First-principles data

Compound, Symmetry, Functional, Result, experimental value
Sc6Rh2Sn, Immm, DFT-r2SCAN, density 5.14 g cm⁻³; energy relative to competing phases 35 meV/atom; atomisation energy per atom 4.95 eV atom⁻¹; total density of states (TDOS) at EF 0.73 per eV per atom, -
stannite CdCu2GeS4, -, DFT-r2SCAN, density 4.63 g cm⁻³; energy relative to competing phases -4 meV/atom; atomisation energy per atom 3.58 eV atom⁻¹, "CdCu2GeS4 (orthorhombic, Pmn21): density 4.6 g/cm³ (calculated from X-ray cell)"
Sc5Ni4Si6, Immm, DFT-PBEsol, density 4.65 g cm⁻³; energy relative to competing phases 8 meV/atom; total density of states (TDOS) at EF 0.28 per eV per atom, -
KCd11C12N24, "C2/m, monoclinic", B3LYP, density 4.32 g cm⁻³; energy relative to competing phases 120 meV/atom, -
HgIn4P4S, R3m, r2SCAN+rVV10, density 5.31 g cm⁻³; energy relative to competing phases 26 meV/atom; atomisation energy per atom 3.20 eV atom⁻¹, -
CrTeSe4, "P2/c, monoclinic", r2SCAN+rVV10, density 5.71 g cm⁻³; energy relative to competing phases 11 meV/atom; atomisation energy per atom 3.19 eV atom⁻¹; total density of states (TDOS) at EF 0.19 per eV per atom, -
Ca23CuF48, Cmmm, DFT-HSE06, density 3.23 g cm⁻³; energy relative to competing phases 15 meV/atom, -
Nb2PdIn, Fm-3m, DFT-r2SCAN, density 9.32 g cm⁻³; energy relative to competing phases 437 meV/atom; atomisation energy per atom 4.72 eV atom⁻¹; total density of states (TDOS) at EF 1.16 per eV per atom, -
AlCu2BS4, "I-4, tetragonal", DFT-r2SCAN, density 3.77 g cm⁻³; energy relative to competing phases 12 meV/atom; atomisation energy per atom 4.36 eV atom⁻¹, -
RhLuGe, "Pnma, orthorhombic", r2SCAN+rVV10, density 11.03 g cm⁻³; energy relative to competing phases -40 meV/atom; atomisation energy per atom 5.88 eV atom⁻¹; total density of states (TDOS) at EF 0.34 per eV per atom, -
Dy6C3S2, "C2/m, monoclinic", DFT-r2SCAN, density 8.04 g cm⁻³; total density of states (TDOS) at EF 0.30 per eV per atom, -
Be2MgSe3, "Cc, monoclinic", r2SCAN+rVV10, density 3.91 g cm⁻³; energy relative to competing phases 53 meV/atom; atomisation energy per atom 4.01 eV atom⁻¹, -
Ca7PbPt24O48, Cmmm, DFT-r2SCAN, density 10.30 g cm⁻³; energy relative to competing phases 10 meV/atom; atomisation energy per atom 4.80 eV atom⁻¹, -
DySiO, "R-3m, rhombohedral", DFT-r2SCAN, density 6.67 g cm⁻³; energy relative to competing phases -8 meV/atom, -
AlV3H3, "Pm-3n, cubic", DFT-r2SCAN, density 4.89 g cm⁻³; energy relative to competing phases -5 meV/atom; atomisation energy per atom 3.81 eV atom⁻¹; total density of states (TDOS) at EF 0.33 per eV per atom, -
Sc3S4, P63/m, DFT-r2SCAN, density 2.66 g cm⁻³; energy relative to competing phases 85 meV/atom; atomisation energy per atom 5.55 eV atom⁻¹; total density of states (TDOS) at EF 0.70 per eV per atom, -